Simulation summary

β-Al0.25In0.25Ga1.5O3–β-Ga0.5Al1.5O3 heterointerface on a (001) β-Al0.5Ga1.5O3 substrate / a dielectric-dependent hybrid + SOC / electron barrier from the first layer into the second 1.29 eV / computed first layer's gap 5.11 eV / computed second layer's gap 6.75 eV
two-layer Hf3Se2 slab / r2SCAN+rVV10 (remark: this method failed a lab check: work of separation) / work of separation 0.499 J/m²
TiN(001) coating on TiO2-ended cubic perovskite-type BaTiO3(001) / r2SCAN+rVV10 / spacing 1.86 Å
F-43m ZnTe(111)B on P-3m1 CaCd2As2(0001) / r2SCAN+rVV10 / work of separation 0.888 J/m² / shortest distance across 2.35 Å / interface dipole 0.494 eV